Relaxed structures from a DFT study of Hf on Si's site near the interface of HfO2 on Si(001)

They can include metastable forms and reference structures, such as a clean host or a free molecule. Learned potentials proposed many of the starting structures, and made any amorphous part.

A periodic cell (H4Hf39O90Si104), relaxed in r2SCAN:
237
Lattice="10.8885 0 0 0 10.8885 0 -0.3885 -0.5417 31.6355" pbc="T T T"
Si 7.333 8.101 0.11
O 1.069 4.07 0.265
O 1.057 9.522 0.398
Si 5.24 10.549 0.422
Si 2.232 2.942 0.574
Si 5.529 4.907 0.637
Si 7.29 3.169 0.676
Si 10.82 5.195 0.656
Si 2.193 8.369 0.698
Si 10.584 10.126 1.244
Si 0.973 1.248 1.846
Si 6.489 1.245 1.786
Si 6.531 6.711 1.846
Si 9.175 4.051 1.858
Si 3.776 9.536 1.94
Si 3.804 4.004 1.978
Si 1.098 6.763 1.959
Si 8.082 10.792 2.949
Si 10.658 8.372 3.036
Si 5.178 2.613 3.24
Si 10.579 2.687 3.208
Si 7.962 5.502 3.245
Si 5.22 8.163 3.204
Si 2.477 0.086 3.263
Si 2.522 5.465 3.281
Si 6.635 9.617 4.441
Si 9.197 1.31 4.509
Si 1.087 4.094 4.54
Si 6.569 4.068 4.539
Si 9.316 6.984 4.478
Si 3.867 6.834 4.61
Si 1.13 9.551 4.566
Si 3.83 1.373 4.662
Si 10.66 5.545 5.847
Si 5.248 -0.014 5.902
Si 10.618 0.02 5.89
Si 7.942 2.727 5.906
Si 2.451 2.765 5.946
Si 5.222 5.436 5.923
Si 2.49 8.197 5.937
Si 7.919 8.248 5.873
Si 9.312 4.139 7.211
Si 6.601 6.839 7.237
Si 1.101 1.371 7.262
Si 6.583 1.368 7.282
Si 3.848 4.101 7.303
Si 1.139 6.822 7.29
Si 3.878 9.543 7.271
Si 9.293 9.547 7.284
Si 2.502 0.021 8.6
Si 5.224 2.725 8.647
Si 10.664 2.774 8.6
Si 7.971 5.484 8.589
Si 5.23 8.171 8.619
Si 10.661 8.186 8.644
Si 7.947 0.017 8.658
Si 2.503 5.466 8.669
Si 3.843 1.358 9.996
Si 9.329 1.406 9.98
Si 1.141 4.081 10.016
Si 6.623 4.125 9.952
Si 3.901 6.818 10.014
Si 9.318 6.8 10.007
Si 1.174 9.545 9.975
Si 6.572 9.525 10.005
Si 10.726 0.046 11.318
Si 7.989 2.794 11.326
Si 5.197 -0.001 11.362
Si 2.509 2.716 11.382
Si 5.274 5.437 11.359
Si 10.692 5.451 11.386
Si 7.918 8.131 11.351
Si 2.535 8.191 11.351
Si 6.564 1.457 12.61
Si 9.333 9.535 12.573
Si 3.918 4.064 12.711
Si 1.226 6.796 12.713
Si 1.171 1.36 12.784
Si 9.347 4.096 12.78
Si 6.601 6.762 12.793
Si 3.862 9.519 12.777
Si 7.971 0.08 13.806
Si 10.676 8.18 13.939
Si 5.259 2.726 14.118
Si 2.638 5.438 14.095
Si 5.201 8.115 14.133
Si 2.53 0.005 14.18
Si -0.138 2.765 14.161
Si 7.983 5.407 14.193
Si 6.673 9.615 15.148
Si 9.236 1.355 15.297
Si 9.471 6.79 15.405
Si 1.118 9.44 15.409
Si 1.319 4.101 15.527
Si 3.967 1.322 15.557
Si 6.594 4.046 15.593
Si 3.921 6.748 15.641
Si 8.126 8.377 16.418
Si 10.342 -0.253 16.534
Si 0.351 5.885 16.706
Si 1.983 7.649 16.656
Si 5.561 0.009 16.755
Si 7.682 2.321 16.785
Si 2.941 2.969 16.908
Si 5.158 5.223 17.101
O 9.177 9.534 17.19
O 6.645 1.13 17.334
O 7.028 7.702 17.372
O 4.053 4.037 17.585
O 10.641 0.44 18.008
H 8.376 2.87 17.979
O 5.017 9.932 17.995
H 2.152 8.089 18.061
O 0.031 5.404 18.223
O 2.459 2.293 18.335
O 5.769 5.768 18.53
Hf 6.006 7.984 19.057
Hf 9.269 10.244 19.277
Hf 1.05 1.371 19.461
O 7.747 9.005 19.491
O 3.935 7.864 19.578
O 1.727 10.282 19.552
Hf 3.719 9.981 19.713
O 10.622 2.8 19.795
O 8.661 6.121 19.808
O 8.125 0.892 19.936
Hf 10.19 4.796 19.948
O 6.023 3.014 20.018
O 4.396 1.013 20.113
Hf 4.009 3.127 20.195
O 10.193 8.727 20.174
Hf 6.865 4.909 20.445
O 2.534 4.522 20.464
O 5.502 9.65 20.647
O 8.563 3.768 20.68
O 6.594 7.083 20.732
O 10.529 0.346 20.775
Hf 6.338 0.807 20.91
O 4.853 5.03 21.048
O 2.117 1.935 21.089
Hf 3.323 6.538 21.07
Hf 8.524 7.732 21.059
Hf 9.261 1.993 21.42
O 0.417 5.233 21.521
O 1.551 7.61 21.522
Hf 0.901 9.553 21.455
O 2.987 10.029 21.673
O 7.486 10.146 21.997
O 7.342 1.998 22.25
O 4.086 2.871 22.253
Hf 1.721 3.758 22.293
O 4.445 7.548 22.318
O 9.187 6.261 22.395
O 6.932 4.917 22.504
O -0.16 2.818 22.59
O 10.161 8.657 22.654
Hf 5.697 8.987 22.685
O 5.324 0.398 22.837
Hf 3.274 0.845 22.753
O 3.029 5.427 22.904
Hf 0.214 6.711 22.957
O 7.484 7.983 23.112
Hf 5.028 4.552 23.206
O 1.061 -0.311 23.302
O 9.325 0.778 23.322
Hf 8.701 9.756 23.583
O 2.09 2.215 23.701
Hf 7.914 5.987 24.013
Hf 0.257 1.466 24.14
O 0.89 5.001 24.072
Hf 6.845 1.546 24.165
O 1.62 7.74 24.291
O 5.932 3.254 24.434
O 3.338 -0.228 24.524
O 5.818 6.013 24.5
O 5.164 8.789 24.707
O 9.992 6.593 24.783
O 7.068 -0.382 24.897
Hf 2.595 6.02 24.94
O 3.715 4.331 25.058
Hf 1.694 9.61 25.247
O 8.554 4.501 25.406
O 9.412 9.642 25.428
O 0.293 2.854 25.61
O 8.213 1.729 25.712
O 7.731 7.274 25.665
O 0.897 0.452 25.845
O 5.207 1.383 25.753
Hf -0.317 4.782 25.819
Hf 5.753 7.326 25.99
Hf 4.779 10.362 26.002
O 3.701 7.006 26.332
Hf 4.479 3.143 26.401
Hf 9.541 7.733 26.463
O 1.488 5.68 26.592
Hf 8.157 -0.197 26.773
O 0.469 8.654 26.757
O 3.05 9.639 26.828
O 6.085 4.124 27.03
Hf 7.919 3.245 27.098
O 6.264 9.251 27.135
Hf 0.594 1.839 27.445
O 2.75 2.635 27.444
O 9.922 3.48 27.522
O 10.001 6.06 27.561
O 9.913 0.502 27.735
O 8.804 9.001 27.821
O 6.194 6.727 27.909
O 7.246 1.329 28.043
O 4.716 0.119 28.127
Hf 2.628 6.746 28.121
O 3.917 5.135 28.29
Hf -0.059 9.644 28.532
O 1.42 0.222 28.695
O 7.762 4.158 28.942
Hf 3.086 9.973 28.906
O 4.958 2.786 29.027
Hf 5.963 4.997 29.036
O 4.191 8.169 28.959
O 1.673 8.475 28.991
O 0.824 3.063 29.1
Hf -0.335 4.767 29.084
Hf 6.148 8.394 29.07
Hf 2.845 3.591 29.291
O 1.587 5.438 29.311
Hf 5.843 1.09 29.419
O 9.798 9.097 30.101
O 7.305 10.042 30.101
O 6.746 6.768 30.272
O 4.364 -0.239 30.587
O 4.717 4.74 30.725
O 2.732 2.295 30.844
H 7.243 2.27 30.851
O 9.884 5.219 30.861
H 2.44 7.323 31.092
Si 8.535 9.319 31.098
O 5.625 8.618 31.498

A periodic cell (H8Hf79O180Si207, charge +2), relaxed in HSE06:
474
Lattice="10.8885 10.8885 0 -10.8885 10.8885 0 -0.3885 -0.5417 31.6355" pbc="T T T"
O 6.136 9.367 0.136
O 1.296 20.233 0.114
Si 7.345 8.036 0.203
O 1.276 9.345 0.199
Hf 8.036 10.543 0.168
O 1.111 4.021 0.336
O 1.132 15.023 0.274
Si -3.259 8.382 0.404
Si 0.117 10.484 0.434
Si -5.517 10.714 0.443
Si 5.039 10.615 0.482
Si 2.346 2.97 0.554
Si 2.343 13.955 0.567
Si -0.033 16.113 0.649
Si 2.432 19.122 0.624
Si -0.056 5.115 0.689
Si 2.309 8.202 0.741
Si -5.19 15.725 0.727
Si 5.768 15.909 0.746
Si -3.467 14.052 0.761
Si 7.363 14.078 0.752
Si 0.193 21.008 1.073
Si -1.587 9.47 1.725
Si 1.18 12.207 1.709
Si 1.239 1.23 1.846
Si 6.384 12.212 1.82
Si 6.557 6.657 1.929
Si -4.192 6.797 1.925
Si -6.958 9.515 1.883
Si -4.35 12.21 1.874
Si -1.609 14.947 1.912
Si 3.918 15.014 1.92
Si 1.197 17.658 1.927
Si -1.634 3.976 1.951
Si 3.89 3.998 1.981
Si 1.091 6.691 1.994
Si 3.764 9.454 2.041
Si 7.966 10.775 2.986
Si -0.083 19.311 2.971
Si -2.879 10.865 3.146
Si -0.197 2.573 3.201
Si -5.609 8.133 3.242
Si -0.294 8.126 3.221
Si -0.198 13.525 3.155
Si -2.858 5.449 3.315
Si 2.551 5.405 3.298
Si 5.234 8.091 3.263
Si -8.228 10.928 3.283
Si 2.441 10.926 3.262
Si -5.637 13.55 3.323
Si 5.13 13.572 3.286
Si -2.829 16.397 3.29
Si 2.58 16.358 3.282
Si -1.466 17.908 4.445
Si -4.228 9.515 4.55
Si 6.609 9.546 4.489
Si 9.271 12.124 4.487
Si 1.161 14.948 4.519
Si 1.159 3.997 4.564
Si -9.645 9.541 4.56
Si 1.089 9.504 4.566
Si -1.548 12.209 4.556
Si 6.607 14.924 4.572
Si -4.237 14.986 4.589
Si 3.917 17.701 4.635
Si -1.529 6.782 4.678
Si 3.874 6.773 4.65
Si -6.939 12.234 4.711
Si 3.819 12.221 4.653
Si -0.161 16.419 5.821
Si 2.487 8.158 5.936
Si 7.989 8.219 5.874
Si 5.25 10.85 5.914
Si 10.683 10.846 5.891
Si 7.983 13.537 5.891
Si -2.885 13.599 5.922
Si 2.521 2.697 5.979
Si -0.15 5.386 5.955
Si 5.264 5.415 5.967
Si -8.34 8.17 5.96
Si -2.918 8.159 5.962
Si -5.561 10.844 5.976
Si -0.23 10.858 5.953
Si 2.482 13.624 5.961
Si 5.257 16.29 5.953
Si 6.649 6.822 7.244
Si -1.514 15.019 7.205
Si 1.14 1.323 7.277
Si -1.548 4.024 7.259
Si 3.897 4.059 7.329
Si -4.269 6.78 7.294
Si 1.182 6.765 7.322
Si -6.962 9.505 7.305
Si -1.564 9.504 7.334
Si 3.884 9.501 7.269
Si 9.343 9.512 7.293
Si -4.227 12.235 7.317
Si 1.141 12.232 7.288
Si 6.613 12.21 7.281
Si 3.881 14.951 7.318
Si 1.191 17.676 7.293
Si -0.19 2.695 8.642
Si -2.887 5.413 8.61
Si 5.259 8.145 8.617
Si -8.354 10.865 8.618
Si 2.532 10.873 8.614
Si -0.191 13.639 8.612
Si -2.88 16.341 8.589
Si -0.19 19.027 8.649
Si 2.551 5.424 8.695
Si -5.632 8.128 8.661
Si -0.192 8.131 8.668
Si -2.9 10.871 8.702
Si 7.979 10.865 8.661
Si -5.617 13.578 8.668
Si 5.258 13.573 8.652
Si 2.537 16.318 8.683
Si -1.539 1.349 10.005
Si 1.169 4.042 10.024
Si -4.246 4.076 9.969
Si -1.547 6.749 10.014
Si -6.969 6.778 10.039
Si 3.94 6.787 10.021
Si -9.689 9.501 9.983
Si -4.291 9.492 10.027
Si 1.201 9.507 9.981
Si 6.595 9.495 10.004
Si -7.013 12.211 10.001
Si 3.874 12.21 9.999
Si -1.523 12.273 9.998
Si 1.172 14.94 10.026
Si -4.23 14.987 9.958
Si -1.539 17.652 10.008
Si -0.144 -0.009 11.33
Si -2.881 2.749 11.338
Si 7.939 8.093 11.343
Si -0.134 10.899 11.323
Si -2.876 13.654 11.335
Si 2.534 2.676 11.383
Si -5.594 5.393 11.372
Si -0.173 5.41 11.393
Si 5.303 5.404 11.365
Si -2.946 8.087 11.355
Si -8.338 8.153 11.366
Si 2.562 8.158 11.351
Si -5.673 10.853 11.376
Si 5.219 10.854 11.366
Si 2.533 13.566 11.383
Si -0.174 16.304 11.395
Si -1.535 9.501 12.565
Si 9.345 9.49 12.575
Si -4.31 12.319 12.607
Si 6.573 12.312 12.613
Si 3.933 4.031 12.701
Si 1.244 6.767 12.703
Si 3.932 14.912 12.711
Si 1.238 17.65 12.72
Si 1.187 1.323 12.777
Si -1.53 4.061 12.778
Si -4.269 6.728 12.792
Si 6.624 6.733 12.789
Si -7.014 9.487 12.783
Si 3.879 9.489 12.776
Si 1.193 12.213 12.784
Si -1.524 14.952 12.785
Si -2.903 10.934 13.791
Si 7.974 10.926 13.796
Si -0.195 8.152 13.928
Si -0.204 19.035 13.941
Si -0.129 2.729 14.15
Si 2.644 5.406 14.077
Si -5.672 8.083 14.128
Si 5.215 8.082 14.123
Si -5.622 13.585 14.11
Si 5.268 13.58 14.121
Si 2.646 16.287 14.088
Si -2.895 5.372 14.19
Si -8.352 10.863 14.18
Si 2.543 10.86 14.182
Si -0.127 13.613 14.159
Si -2.893 16.266 14.19
Si -4.211 9.594 15.133
Si 6.666 9.589 15.145
Si -1.654 1.326 15.269
Si -1.644 12.203 15.287
Si -1.418 6.773 15.38
Si -9.771 9.418 15.406
Si 1.119 9.415 15.403
Si -1.421 17.658 15.396
Si 1.306 4.093 15.502
Si -6.926 12.195 15.543
Si 1.316 14.963 15.512
Si -4.296 4.025 15.586
Si -6.963 6.714 15.618
Si 3.923 6.716 15.611
Si 3.968 12.186 15.551
Si -4.294 14.911 15.573
Si -2.772 8.349 16.412
Si 8.12 8.359 16.417
Si -0.558 10.591 16.546
Si 10.328 10.614 16.524
Si 1.985 7.614 16.628
Si 1.986 18.504 16.627
Si 0.33 5.868 16.695
Si -5.331 10.88 16.729
Si 0.344 16.75 16.684
Si 5.554 10.874 16.752
Si -3.208 13.181 16.753
Si 7.681 13.18 16.757
Si 2.922 2.972 16.875
Si 2.929 13.837 16.896
Si 5.152 5.201 17.079
Si 5.146 16.088 17.097
O -1.711 9.486 17.195
O 9.169 9.516 17.184
O -3.889 7.659 17.326
O -4.253 12.004 17.302
O 6.649 11.991 17.306
O 7.026 7.698 17.378
O 4.043 4.02 17.564
O 4.041 14.9 17.563
H -2.505 2.826 17.949
H -2.516 13.728 17.946
O -0.289 0.447 17.987
H 2.187 8.05 18.028
O -5.875 9.912 17.958
O 5.007 9.921 17.997
O -0.268 11.28 18.018
H 2.176 18.932 18.031
O -0.036 5.421 18.205
O 0.002 16.287 18.196
O 2.381 2.34 18.289
O 2.418 13.165 18.306
O -5.153 5.758 18.524
O 5.755 5.755 18.503
Hf -4.898 7.984 19.021
Hf 5.979 8.002 19.043
Hf -1.648 10.211 19.3
Hf 9.236 10.259 19.264
Hf 0.999 1.405 19.426
O -3.163 8.968 19.426
O 7.717 9.018 19.491
O -9.194 10.317 19.513
Hf 1.019 12.255 19.455
O -6.966 7.9 19.56
O 3.91 7.876 19.587
O 1.691 10.275 19.573
Hf -7.189 10.002 19.682
Hf 3.685 9.988 19.731
O -0.305 2.84 19.801
O -0.294 13.692 19.767
O -2.243 17.021 19.817
O -2.308 6.145 19.876
O -2.79 11.763 19.892
O 8.085 11.78 19.937
Hf -0.72 15.689 19.924
Hf -0.773 4.861 19.952
O -6.558 11.955 19.966
O -4.916 13.894 20.021
O 4.366 11.909 20.095
O 5.987 13.91 20.059
Hf 3.975 14.028 20.216
Hf -6.95 14.06 20.157
O -0.736 19.64 20.181
O -0.78 8.74 20.331
Hf -4.06 15.814 20.415
O 2.478 4.577 20.463
Hf -4.053 4.943 20.47
O 2.507 15.415 20.483
O -5.4 9.735 20.627
O -2.365 14.655 20.617
O -0.391 0.374 20.748
O -2.368 3.778 20.675
O -4.375 7.113 20.743
O 6.571 7.087 20.708
O 5.482 9.668 20.655
O -0.389 11.254 20.774
Hf -4.631 11.776 20.78
Hf 6.296 11.717 20.898
O 2.087 1.992 21.045
O 4.812 5.047 21.018
Hf -2.4 18.635 21.045
Hf 3.287 6.569 21.095
O 2.092 12.832 21.079
O 4.822 15.95 21.07
Hf 3.354 17.51 21.109
Hf -2.522 7.843 21.183
Hf -1.662 2.018 21.395
Hf -10.017 9.582 21.417
Hf -1.67 12.885 21.367
O 0.336 5.279 21.544
Hf 0.856 9.567 21.491
O 0.372 16.152 21.509
O 1.525 18.534 21.533
O 1.51 7.63 21.581
O -7.951 10.087 21.613
O 2.973 10.027 21.674
O -3.285 9.893 21.913
O 7.451 10.15 22.028
O -3.561 12.829 22.187
O -6.838 13.779 22.208
Hf 1.65 3.805 22.261
O 4.426 7.572 22.322
O -6.476 7.679 22.321
O 7.315 12.879 22.251
O 4.048 13.77 22.259
Hf 1.687 14.684 22.275
O -1.726 17.19 22.397
O -3.993 4.926 22.538
O -1.765 6.357 22.454
O -0.21 13.71 22.544
O -3.992 15.82 22.466
O -0.207 2.832 22.574
O -5.63 11.381 22.642
Hf 5.66 9.018 22.693
Hf -7.664 11.786 22.683
O -0.748 19.586 22.675
Hf -5.199 9.121 22.767
O 5.268 11.295 22.835
Hf 3.2 11.739 22.755
O 3.007 5.415 22.916
O -0.7 8.744 22.879
O 3.026 16.366 22.904
Hf 0.188 17.641 22.95
Hf 0.14 6.765 23.012
O 7.441 7.996 23.133
Hf -5.89 15.41 23.186
Hf 4.99 15.455 23.209
O -3.487 7.964 23.262
O -9.831 10.605 23.271
O 1.095 10.654 23.259
O 9.308 11.654 23.35
O -1.648 11.651 23.396
Hf 8.659 9.765 23.601
O 2.055 2.257 23.66
Hf -2.278 9.76 23.729
O 2.053 13.137 23.683
O 0.881 15.939 24.04
Hf -3.02 16.889 23.959
Hf 0.239 1.493 24.102
O 0.834 5.041 24.083
Hf -3.06 6.014 24.059
Hf -4.109 12.403 24.103
Hf 0.215 12.368 24.073
Hf 6.756 12.402 24.127
O 1.618 7.734 24.347
O 1.612 18.651 24.3
O 5.761 6.012 24.45
O -4.219 10.384 24.449
O -7.531 10.65 24.435
O -4.914 14.163 24.4
O 5.832 14.102 24.457
O -5.153 5.984 24.555
O 3.276 10.667 24.562
O 5.117 8.742 24.748
O -5.92 8.602 24.768
O -0.926 17.528 24.802
Hf 2.564 5.974 24.945
O -0.966 6.642 24.871
O 6.984 10.501 24.861
Hf 2.604 16.947 24.922
O 3.618 15.194 25.015
O 3.704 4.294 25.087
Hf -9.159 9.641 25.167
O -2.337 15.347 25.225
Hf 1.622 9.582 25.285
O -2.385 4.457 25.366
O 9.184 9.55 25.537
O 0.28 13.751 25.537
O 0.226 2.863 25.574
O -5.747 12.258 25.626
O -2.034 9.621 25.718
O 5.153 12.21 25.722
O 8.119 12.56 25.726
Hf -0.347 15.674 25.746
O -3.224 18.048 25.728
Hf -0.38 4.815 25.821
O -10.035 11.328 25.803
O 0.685 11.293 25.787
O -2.899 12.439 25.767
O -3.24 7.08 25.855
Hf -6.084 10.303 25.903
Hf 5.67 7.239 25.968
Hf 4.709 10.316 25.988
Hf -5.207 7.28 26.123
Hf 4.383 13.957 26.279
O 3.662 6.921 26.386
Hf -6.46 13.942 26.424
O -7.231 6.852 26.48
O 1.416 16.579 26.527
Hf -1.467 18.586 26.513
O 1.433 5.677 26.589
Hf -1.478 7.776 26.589
O 0.322 8.736 26.742
O 0.403 19.598 26.712
O 2.992 9.541 26.822
O -7.822 9.55 26.765
Hf 8.06 10.74 26.789
Hf -3.08 14.201 26.889
Hf -3.053 3.281 26.996
O 5.926 14.975 26.987
O -4.905 15.126 26.958
O -4.66 9.208 27.055
O 6.334 9.346 27.17
Hf -2.89 10.771 27.303
Hf 0.52 1.844 27.39
O 2.572 2.719 27.356
Hf 0.472 12.705 27.351
O 2.6 13.549 27.357
O -1.09 14.284 27.354
O -1.059 3.421 27.459
O -0.968 16.87 27.496
O -0.966 6.016 27.566
O -1.028 0.449 27.711
O 6.13 6.772 27.923
O -1.082 11.399 27.87
O -6.365 11.21 27.966
O 7.129 12.305 28.023
O -3.764 12.607 28.037
O -4.763 6.715 28.133
Hf 2.462 6.748 28.126
O 8.976 8.891 28.142
O 4.551 11.068 28.085
Hf 2.379 17.514 28.112
O -2.015 8.904 28.23
Hf 0.007 20.522 28.406
O 3.786 5.319 28.584
O -9.474 11.085 28.615
O 1.392 11.124 28.554
O 3.708 16.08 28.602
Hf -0.134 9.729 28.723
O -3.127 4.222 28.832
Hf -7.729 9.935 28.808
O -6.119 13.844 28.762
O -3.026 15.247 28.775
O -9.214 8.432 28.949
Hf 3.005 9.969 28.899
Hf -5.04 4.875 28.962
O 4.165 8.252 29.005
Hf 6.104 8.439 29.041
O 1.564 8.487 29.034
Hf -0.742 15.509 29.028
Hf -4.966 15.89 28.972
O 0.664 3.012 29.099
Hf -0.58 4.681 29.073
O 4.827 13.769 29.053
O 0.562 13.854 29.069
Hf 2.656 3.635 29.183
O 1.355 5.413 29.236
O -6.492 8.445 29.231
Hf -4.5 8.478 29.193
O -3.942 10.451 29.183
Hf 2.545 14.45 29.178
O 1.253 16.223 29.185
Hf 5.701 12.018 29.332
Hf -5.224 12.066 29.3
O 6.881 10.289 29.952
O 6.705 6.902 30.317
O -3.391 7.365 30.515
O -0.702 10.26 30.55
O 4.135 10.64 30.657
O -6.434 10.862 30.658
O -8.131 13.294 30.777
O 2.717 13.267 30.78
O -5.758 15.537 30.797
O -5.605 4.994 30.853
O -1.069 5.092 30.93
H -3.644 13.167 30.915
H 7.251 13.2 30.913
O -1.101 16.062 30.9
H 2.727 17.994 31.08
H 2.653 7.051 31.234
O -4.8 9.018 31.586
O 9.569 10.016 31.586
